formula, space group, functional, density of electronic states g(E) within roughly 0.4 eV on either side of the Fermi level [states/eV per atom]
Hf2Zr2CN3, R-3m, rev-vdW-DF2, 0.279
beta-SrSi₂, #141, r2SCAN+rVV10, 0.285
ordered K₀.₅Li₀.₅Ag₃Se₂, #8, PBE, 0.064
Ti₃CN₂, #164, r2SCAN, 0.357